First-principles data

According to WC, Ti2Nb2Mo2CoCu (P-4m2) (remark: doubtful: it includes the strain energy of another functional's geometry) has an excess enthalpy over a mechanical mixture of F-43m TiNbMoCo and F-43m TiNbMoCu of 13.15 meV/atom.
At the SCAN+rVV10 level, TiNbAl (No. 194) shows a density of electronic states g(E) within roughly 0.2 eV on either side of the Fermi level of 0.420 states/eV per atom.
At the PBEsol+DMFT level, a neutral Pt-on-Co antisite in CoPt6Sn (P4/mmm) (32-atom cell) shows a largest screened d-shell local moment in the paramagnetic phase of 1.858 μB and a largest instantaneous d-shell moment m_inst of 2.006 μB.
According to r²SCAN+rVV10, the neutral point defect Vac_{Pb} in a sheet of CaPb2Br6 (27-site supercell) has an ionization energy of 7.14 eV.
According to DFT-r2SCAN, the point defect Lu_{Mo} in scheelite-type calcium molybdenum oxide (No. 88) (12.5% Lu doping) has a net spin magnetization integrated over the cell of 3 μB and a largest local magnetic moment (spin contribution) of 0.603 μB.
At the r²SCAN0 level, the point defect N_{O} (site 2 of 3) in lithium metatantalate (No. 2) (substituted fraction x = 1/18) shows a computed energy of the lowest unoccupied state relative to the highest occupied state of 3.661 eV, a net spin magnetization integrated over the cell of 1 μB and a largest local magnetic moment (spin contribution) of 0.691 μB.
According to MS1, the neutral point defect Vac_{N} (next to 3 Mg, 2 Ta and 1 Ti) in Mg4Ta3TiN8 (No. 166) (pure-element reservoirs, 32-atom supercell) (remark: doubtful: it includes the strain energy of another functional's geometry) has an energy of formation of 3.20 eV.
According to HSEsol, the point defect Pd_{Ti} in 1T-titanium disulphide (No. 164) (substituted fraction x = 1/9) has a computed max. energy gap near E_F of 0.680 eV and a computed energy of the lowest unoccupied state relative to the highest occupied state of 0.680 eV. As measured, undoped TiS2 (C6, P-3m1) has an optical gap of 0.7 eV (298 K, Ti1+xS2, x near 0).